DFT results

Task: estimate the r²SCAN result for RuRh2Al8 in Immm.
Answer: ħω_p (intraband, unscreened) 3.66 eV, smallest principal Drude plasma energy ħω_p 3.00 eV, lowest plasmon energy 18.51 eV, solar absorptance α_s (opaque) 53 %, daylight transmittance of a 10 nm film 30 % and hyperbolic bandwidth 0.00 eV

Task: estimate the r²SCAN result for Sc2Ni3IrSi4 in P-4m2.
Answer: ħω_p (intraband, unscreened) 4.50 eV, smallest principal Drude plasma energy ħω_p 4.09 eV, lowest plasmon energy 19.63 eV, solar absorptance α_s (opaque) 46 %, daylight transmittance of a 10 nm film 28 % and hyperbolic bandwidth 0.00 eV

Q: What does r²SCAN give for ZrNi4Ru in No. 216?
A: The ħω_p (intraband, unscreened) is 3.00 eV, the lowest plasmon energy is 9.42 eV, the −ε′/ε″ (633 nm) is 0.07, the solar absorptance α_s (opaque) is 35 %, the daylight transmittance of a 10 nm film is 17 % and the mean imaginary dielectric constant ε₂ due to interband transitions at wavelengths of 800 to 2500 nm is 68.

Q: What does r²SCAN give for Sc2Mn3Si in No. 194?
A: The ħω_p (intraband, unscreened) is 2.22 eV, the lowest plasmon energy is 16.04 eV, the −ε′/ε″ (633 nm) is 0.02, the solar absorptance α_s (opaque) is 45 %, the daylight transmittance of a 10 nm film is 27 % and the mean imaginary dielectric constant ε₂ due to interband transitions at wavelengths of 800 to 2500 nm is 33.

Task: estimate the r²SCAN result for ThCr2Si2-type TlCo2S2 in I4/mmm.
Answer: ħω_p (intraband, unscreened) 2.20 eV, smallest principal Drude plasma energy ħω_p 0.32 eV, lowest plasmon energy 0.67 eV, transparency bandwidth above the plasmon resonance 0.02 eV, solar absorptance α_s (opaque) 65 % and daylight transmittance of a 10 nm film 33 %

Q: What does r²SCAN give for Ag5Zn3 in P4/mmm?
A: The ħω_p (intraband, unscreened) is 8.92 eV, the smallest principal Drude plasma energy ħω_p is 8.66 eV, the −ε′/ε″ (633 nm) is 6.4, the solar absorptance α_s (opaque) is 13 %, the daylight transmittance of a 10 nm film is 49 % and the hyperbolic bandwidth is 0.00 eV.

Q: What does r²SCAN give for CrPdPt2 in No. 123?
A: The ħω_p (intraband, unscreened) is 5.58 eV, the smallest principal Drude plasma energy ħω_p is 5.49 eV, the lowest plasmon energy is 21.52 eV, the −ε′/ε″ (633 nm) is 0.59, the solar absorptance α_s (opaque) is 27 % and the daylight transmittance of a 10 nm film is 23 %.

Q: What does r²SCAN give for YRh2Ga5 in No. 71?
A: The ħω_p (intraband, unscreened) is 4.73 eV, the smallest principal Drude plasma energy ħω_p is 4.09 eV, the lowest plasmon energy is 14.69 eV, the −ε′/ε″ (633 nm) is 0.14, the solar absorptance α_s (opaque) is 40 % and the daylight transmittance of a 10 nm film is 24 %.